Task: estimate the ωB97M-V//ωB97X-D3(BJ) result for the product complex of the gas-phase reaction CoCp(CO)2 + C6H5OH → Co(OC6H5)(CO)2 + CpH (singlet; second reactant: a molecular model of a phenolic hydroxyl; surface modeled: an oxidised carbon mask, or a resist) (remark: not checked against measurements).
Answer: ΔH_298 with respect to the isolated reactants 106.1 kJ/mol

Q: What does r²SCAN+rVV10 give for α-cristobalite SiO2(101) with 4.9 Cl per nm² (remark: a thin slab's edges, which may be those of its other face)?
A: The VBM energy with respect to the vacuum level is -8.56 eV and the EC relative to E_vac is -1.80 eV.

Q: What does PBEsol ΔSCF on HSE06 geometries give for a Hf atom (bonded to 7 O at 2.02 to 2.44 Å; 1.8 Å into the amorphous HfO2 from the SiO2/HfO2 interface nearest the channel's lower face) in a stack of HfO2/SiO2/Si(001) stack with Al doping in the dielectric (remark: atoms' shifts narrowly missed their lab check; one small model of the interface; a final state kept from drawing electrons into an empty level; the frozen core made Hf's shifts 21% too large in test molecules)?
A: The Hf 4f core-level shift with respect to the mean binding energy in the a-HfO2 interior is 0.36 eV, the Hf 4f BE shift due to initial-state effects, relative to the average BE inside the a-HfO2 layer is 0.31 eV and the final-state term of ΔEB(Hf 4f) relative to the mean line inside the a-HfO2 is 0.05 eV.

Q: What does r²SCAN+rVV10 give for the reaction MoO2Cl2 → MoO2Cl* + Cl* (dissociative adsorption) on adsorbate-free GaAs(110) (1.35 nm² surface cell) (remark: this method missed its lab check on barriers)?
A: The activation energy from the adsorbed state is 0.25 eV, the ETS − E(separated reactants) is -1.18 eV and the reverse barrier is 0.61 eV.

Q: What does PBEsol ΔSCF on r²SCAN+rVV10 geometries give for a C atom (in C8H20N2Si; bonded to 3 H and C; C-C 1.53 Å; one of 3 alike) of reacted SiH2(NHtBu)2 (split into C8H21N2Si (on Ru) and H (on Ru)) on bare Ru(0001) slab (areal coverage of 0.63 per square nanometer) (remark: its lab check passed, but had no case like this; other products may be lower; a charge-transfer final state, so the main line may lie higher)?
A: The carbon 1s electron binding energy below the Fermi level after calibration against a single experimental peak is 284.63 eV.

Task: estimate the RPBE result for Σ3 [1-10] tilt ATGB in fcc Rh with (55-1) and (117) terminating planes (remark: not checked against measurements).
Answer: W_sep 3.42 J m-2

Task: estimate the rev-vdW-DF2 result for the reaction 5 Ni(EtCp)2(g) + 3 AlI3(g) → Ni5Al3(s) + 10 cyclo[C(CHCH3)CHCHCHCH](g) + 5 H2(g) + 9/2 I2(g) (remark: this method missed its lab check, putting depositions too far uphill).
Answer: electronic energy change of the reaction, ΔE 10.84 eV, Gibbs free energy change at 200 °C for gaseous reactants and products each at 1 bar 1.78 eV, Gibbs free energy change at 300 °C for gaseous reactants and products each at 1 bar 0.21 eV and Gibbs free energy change at 400 °C for gaseous reactants and products each at 1 bar -1.38 eV

Task: estimate the r²SCAN+rVV10 result for one Pb atom on free-standing graphene with a divacancy rebuilt as three pentagons and three heptagons (where it lands) (remark: this method missed its lab check).
Answer: normal distance to the central plane of the 2D layer 2.24 Å

Task: estimate the DD-PBE0 on HSE06 geometries result for a complex of an Al vacancy defect and substitutional O on the N site (VAl–ON) in aluminum nitride (AlN) (charge +1, spin 3/2, about Cs symmetry, nucleus: Al with 4 N at 1.87 to 1.89 Å, 1.89 Å from the atom with the most spin) (remark: a state with opposed spins is lower; the ground state is unsure; the isotropic part lacks core polarization).
Answer: ²⁷Al isotropic hyperfine coupling constant -9.63 MHz and axial part b of the aluminum-27 hyperfine interaction (A∥ = A_iso + 2b) 0.36 MHz

Task: estimate the RPBE//rev-vdW-DF2 result for the reaction Ti(CH3CH(CH3)O)(CH3C(CH3)O)* → Ti(CH3CH(CH3)O)* + CH3C(CH3)O* on Al-terminated Al3Ti(110) (remark: the program warned about an electronic state; the saddle has no imaginary mode on a rigid slab).
Answer: forward activation barrier from the adsorbed reactant 1.27 eV

Q: What does r²SCAN+rVV10//rev-vdW-DF2 give for the reaction 5 TaN(s) + (CH3)3CNH2(g) → Ta5N6(s) + 5/4 C(s) + 11/4 CH4(g) (remark: not checked against measurements)?
A: The electronic energy change of the reaction, ΔE is -1.36 eV, the Gibbs free energy change at 200 °C for gaseous reactants and products each at 1 bar is -2.74 eV, the Gibbs free energy change at 300 °C for gaseous reactants and products each at 1 bar is -2.97 eV and the Gibbs free energy change at 400 °C for gaseous reactants and products each at 1 bar is -3.19 eV.

Task: estimate the a mean-field microkinetic model on rev-vdW-DF2 (worse than guessing on published processes) result for thermal ALD of WSi2 on the Si-terminated (112) face of WSi2 in its tetragonal structure (WCl6 pulse then SiH3CH3 pulse) (doses: 10 Pa for 2 s then 100 Pa for 10 s, with 5 s purges) (remark: this model missed its lab check; some by-products' volatility is assumed; saturation is unsure, as dense layers rebuild the surface; no growth of WSi2, with solid C favoured; that may be false, as this functional puts deposition too far uphill).
Answer: net Si GPC at 200 °C 0.00 atoms/nm² and net W GPC at 200 °C 0.00 atoms/nm²